Computed values

According to PBE0-D3(BJ)//ωB97X-D3(BJ), the gas-phase dissociative ionization e⁻ + HCS → CS + H⁺ + 2 e⁻ (remark: not checked against measurements) has a thermochemical threshold at 0 K of 16.01 eV.
According to collision-limit rate theory on PBE0-D3(BJ)//ωB97X-D3(BJ), the ligand-exchange pathway from ScBr3 + AlH3 to ScHBr2 + AlH2Br in the gas phase (remark: not checked against measurements; no saddle was found, and the real rate may be far lower; the pair may be trapped as a complex) has a log10 of an upper limit on the rate constant (cm³ molecule⁻¹ s⁻¹) at 100 °C in the high-pressure limit of -16.6, a log10 of an upper limit on the rate constant (cm³ molecule⁻¹ s⁻¹) at 200 °C in the high-pressure limit of -14.6, a log10 of an upper limit on the rate constant (cm³ molecule⁻¹ s⁻¹) at 300 °C in the high-pressure limit of -13.3 and a log10 of an upper limit on the rate constant (cm³ molecule⁻¹ s⁻¹) at 400 °C in the high-pressure limit of -12.4.
At the r2SCAN+rVV10 level, a surface Ir atom (bonded to 9 Ir, and to F of the adsorbate; 1.2 Å below the adsorbate-free surface's top heavy atom) beside reacted CF2 (split into CF (on Ir and O) and F (on Ir)) on Ir(111), with a quarter layer of O in fcc hollows (2×2) (coverage 0.98 per nm²) (remark: other products may be lower) shows a minimum Ir–Ir bond length of 2.68 Å, a largest bonded Ir–Ir distance of 2.75 Å and a r(Ir_surf–F_ads) of 1.95 Å.
At the r²SCAN level, layered hexagonal (held flat) AlN with Ca on 8.33% of the cation sites and Si on 8.33% of the cation sites (clamped to the wurtzite phase's (0001) plane at -3% biaxial strain, one quasi-random Al40Ca4Si4N48 cell) (remark: not checked against measurements) shows a relative energy (wurtzite film = 0) of 631.9 meV per formula unit.